Calculated properties

| Formula | Case | Functional | Remark | net atomic charge of H from Bader analysis [e] |
|---|---|---|---|---|
| H_O (one H on an O site) in amorphous In-Ga-Zn oxide with In:Ga:Zn = 1:2:1 | charge 0, with H bonded to In at 1.86 Å, Zn at 1.87 Å, Ga at 2.19 Å, and 2.68 Å from the nearest O | DFT-r2SCAN | a learned potential made the glass | -0.42 |
| H_i defect in amorphous In-Ga-Zn oxide, cation ratio In:Ga:Zn = 3:1:2 | charge 0, with H bonded to Zn at 1.73 Å, and 2.24 Å from the nearest O | DFT-r2SCAN | a learned potential made the glass | -0.10 |